Crystal & Case & Functional & Remark & Result \\
\hline
unsupported 12-cation-layer (101) slab cleaved from ferroelectric o-HfO₂ (Pca21) & polar c axis, F⁻ adsorption on the positive face and F-for-O substitution on the negative face, 1 of each per 36 Å² surface cell & r²SCAN+rVV10 & not checked against measurements & cation layer 1 effective coordination number (layers numbered from the +P face) 5.2; cation layer 2 effective coordination number (layers numbered from the +P face) 6.7; cation layer 3 effective coordination number (layers numbered from the +P face) 6.8; cation layer 4 effective coordination number (layers numbered from the +P face) 6.7; cation layer 5 effective coordination number (layers numbered from the +P face) 6.8; cation layer 6 effective coordination number (layers numbered from the +P face) 6.8 \\
Pbcn ZrO₂ (001) slab in vacuum (5 cation layers) & orientation given in the axes of a 5.0 × 5.6 × 5.2 Å cell, both faces clean & r²SCAN+rVV10 & not checked against measurements; the Pbcn crystal isn't quite a minimum & effective coordination number (ECN) in cation layer 1, counting from the face with higher E_vac 4.9; effective coordination number (ECN) in cation layer 2, counting from the face with higher E_vac 6.2; effective coordination number (ECN) in cation layer 3, counting from the face with higher E_vac 6.1; effective coordination number (ECN) in cation layer 4, counting from the face with higher E_vac 5.8; effective coordination number (ECN) in cation layer 5, counting from the face with higher E_vac 4.6 \\
a free-standing (111) film of 2 cation layers cut from monoclinic (P21/c) Hf0.5Zr0.5O2 & Hf and Zr in alternate planes, bare & r²SCAN+rVV10 & not checked against measurements & effective coordination number in cation layer 1 from the surface, averaged over both faces 5.5 \\